DFT results

When the reaction Zn(CH3)* + F* + Al(CH3)3(g) → Zn(CH3)2* + AlF(CH3)2(g) at a top Zn atom (originally bonded to 4 F and 1 O) on fluorinated wurtzite ZnO (10-10) surface with an F coverage of 11.9 nm⁻² (A = 1.34 nm² per surface cell) is calculated with rev-vdW-DF2//r2SCAN+rVV10 (remark: not checked against measurements; a state may be metastable; the surface is metastable, as it has a lower form), the reaction energy of the ligand's uptake is -0.35 eV.
When interstitial hydrogen in amorphous indium gallium zinc oxide (In:Ga:Zn = 10:1:1) (one H–Zn bond (1.78 Å) and one H–In bond (1.92 Å), first O neighbour of H at 2.50 Å, defect in the -1 charge state) is calculated with r2SCAN (remark: a learned potential made the glass; this method's wavenumbers just missed their lab check), the highest harmonic vibrational frequency of H is 1257 cm^-1 and the net charge on H by Bader partitioning is -0.45 e.
We ran LAK on r2SCAN geometries on an O atom (bonded to 3 Ga; to 4 Ga without the defect; 3.78 Å from the defect) at an O vacancy holding two H (charge 0; as two H on metals; the missing O was bonded to 3 Ga; nearest metals Ga at 1.8 Å, Ga at 1.8 Å, Ga at 2.5 Å, Ga at 3.1 Å and Ga at 3.5 Å) in Ga2O3 in the amorphous phase (remark: such values missed their lab check; a learned potential made the glass; the sign means little, as η is near 1) and found that its ¹⁷O quadrupolar coupling constant C_Q is -2.83 MHz.
When Hf on Ti's site in free-standing monolayer TiS3 is calculated with r2SCAN+rVV10 (remark: not checked against measurements), the formation energy when neutral (from hcp Hf and hcp Ti) is -0.80 eV.
When the loss of O⁻ from GaOCl on gas-phase electron attachment to leave neutral GaCl is calculated with PBE0-D3(BJ)//ωB97X-D3(BJ) (remark: not checked against measurements), the minimum energy thermochemically required for the reaction at 0 K is 1.57 eV.
When the reaction Si-C + H2O → Si-OH + H-C of one molecule with one Si-C bond in amorphous hydrogenated silicon carbide (a-SiC:H) containing 42 at.% hydrogen (Si40C44H60 model) (at one 1.9 Å bond picked as typical, with the attacked Si bonded to 4 C, and the leaving C to 2 H and 2 Si at angles of 106°, 108° and 109° to the bond, at the transition state) is calculated with r2SCAN+rVV10 (remark: the glass is a bond-switching model), the Bader charge on the attacked Si atom is 2.66 e, the Bader charge on the leaving C atom is -1.15 e, the Bader effective charge of the O atom originating from the molecule is -1.35 e and the partial charge (Bader) on the transferred H is 0.40 e.
We ran one-shot HSE06 on r2SCAN+rVV10 orbitals and geometries on a free-standing HfO2 slab (parent phase: monoclinic P21/c, orientation: (010), cation layers: 6) (2 HF(ads) per side per cell, cell area 26 Å²) (remark: not checked against measurements) and found that its surface energy (mean of both faces, relative to the crystal and free HF at 0 K) is -0.84 J m⁻², its energy with respect to the bulk monoclinic (P21/c) phase and isolated HF at 0 K is -231.6 meV per cation and its adsorption energy per HF relative to the bare film (negative if favorable) is -1.873 eV.
When tetragonal P42/nmc HfO2 with Y substituting 6.25% of the cation sites and charge-compensating vacancies on 1.56% of the O sites (in-plane lattice fixed to the polar phase's (111) plane at +1% biaxial strain, most stable orientation of this phase, one Hf30Y2O63 special quasirandom structure) is calculated with r2SCAN (remark: not checked against measurements; the tetragonal cell is distorted, and is tetragonal only on average), the ε∞ (mean) is 4.64.